Q: What does HSE06 give for ordered NbW0.8Mo0.2 (P4/mmm)?
A: The formation energy per atom is -0.05 eV per atom.